Simulation summary

HSE06 gives interstitial H near the interface of HfO2/SiO2 on Si(110) (6.5 Å into the Si from interface 1, the upper (110) face of Si against SiO2, bonded to 2 Si at charge +1, bonded to 1 Si at charge -1) (remark: one site in one model; a metastable level; this method missed its lab check) an ε(+1/0) − E$_{VBM}$, Si of 0.99 eV, a depth of the (+1/0) transition level below the Si conduction band edge of 0.14 eV, an E(+1/0) − E$_{V}$, with E$_{V}$ of amorphous SiO$_{2}$ of 4.54 eV, a trap depth below the conduction band of amorphous SiO$_{2}$, +1/0 transition of 2.93 eV, an E(+1/0) − E$_{V}$, with E$_{V}$ of amorphous HfO$_{2}$ of 3.86 eV and a trap depth below the conduction band of amorphous HfO$_{2}$, +1/0 transition of 1.70 eV.